Calculated properties

CuAl₇ (No. 1), neutral Al vacancy (next to 11 Al and 1 Cu), Cu-rich limit, 32-atom supercell / SevenNet-0 (machine-learned potential) / formation energy E_f 0.31 eV
WMoAl₂N₄ (No. 156), (11-20)-oriented surface, t_film = 4.5 Å / r2SCAN / electron affinity 3.36 eV
FeAl₃ (No. 136), (001)-oriented surface, t_film = 9.4 Å / PET-OMat-S (machine-learned potential) / surface formation energy 2.05 J m-2
MgPb₂SnSe₄ (No. 2), neutral Se vacancy (next to 1 Mg, 3 Pb and 2 Sn), 32-site supercell, all Δμ = 0 relative to the elemental phases / PET-OMat-S (machine-learned potential) / formation energy E_f 2.23 eV
ScZr₄Ru₅ (No. 123), (110)-oriented surface, t_film = 6.8 Å / vdW-DF-cx (remark: doubtful: it includes the strain energy of another functional's geometry) / surface formation energy 2.69 J m-2
MgMn₂O₈, W-for-Mn substitution in a sheet, 1 of 6 replaced / mTASK (remark: doubtful: the run may have ended in a false, metastable or unconverged electronic or spin state) / work function φ 8.64 eV
Ca₂Co₄Ga₅Ge (No. 8), middle pair / PET-MAD-S 1.6 (machine-learned potential) / energy change ΔE on forming the pair from isolated defects -0.185 eV
SrCO₃ (No. 11), (010)-oriented surface, t_film = 10.1 Å / TPSS / ionisation energy 6.00 eV
SrHOBr (No. 186) / WC / lowest zone-center optical phonon frequency (negative if imaginary) 30.61 1/cm
Sc₃Te₄ (No. 55) / HSE12s / D(E) averaged from about 0.4 eV below to about 0.4 eV above EF 0.284 states/eV per atom
Ni₅Al (No. 59), (010)-oriented surface, t_film = 11.1 Å / SevenNet-0 (machine-learned potential) / surface formation energy 2.17 J m-2
LaHS₂ (No. 11), (010)-oriented surface, t_film = 13.2 Å / PBEsol / surface formation energy 0.54 J m-2
SnSi7GeC (Cm) / HSE06 / average volume per atom 19.2 Å³ per atom
Hf₂Ti₃Ge₄ (No. 14), (010)-oriented surface, t_film = 6.8 Å / HSE06 / calculated band gap 0.00 eV
stishovite (SiO₂), H-for-O substitution, 6.25% H doping / LDA (remark: doubtful: the moment doesn't fit the electron count, so bands are partly filled on this k-mesh) / cell spin magnetic moment 0.541 μ_B / maximum local spin moment 0.110 μ_B
Hf₄InGaN₂ (No. 187), (11-20)-oriented surface, t_film = 8.0 Å / HSE06 (remark: doubtful: it includes the strain energy of another functional's geometry) / surface formation energy 1.96 J m-2
Cs₂KRhCl₆ (No. 225) / SG4 (remark: doubtful: it includes the strain energy of another functional's geometry) / ΔHf -1.43 eV atom⁻¹
TaNbMo2P4 (P3m1), Cl substituting for P (site 3 of 8), 4.17% Cl / BEEF-vdW / D(E) averaged from about 0.4 eV below to about 0.4 eV above EF 0.478 states/eV per atom
Sc₂NS (No. 194), (11-20)-oriented surface, t_film = 6.6 Å / HSE06 / work function φ 2.69 eV
Cd3HgS3Se (Cm), (010) surface, 4.2 Å film / vdW-DF2 / ionisation energy 6.22 eV
Sr₂TiPbO₆ (No. 14), N-for-O substitution (site 2 of 3), 1 of 24 replaced / SevenNet-0 (machine-learned potential) / substitutional energy 4.59 eV
Hf₃Zr₂S₆Te₄ (No. 8) / rVV10 / D(E) averaged from about 0.4 eV below to about 0.4 eV above EF 0.241 states/eV per atom
ordered Ta₀.₅Nb₂.₅Te₄ (No. 6) / PET-OMat-S (machine-learned potential) / shear sound speed (polycrystalline) 2.121 km s⁻¹ / θD from the mean sound velocity 235.2 K
Zr₅InPb₃ (No. 193) / AM05 / D(E) averaged from about 0.4 eV below to about 0.4 eV above EF 0.704 states/eV per atom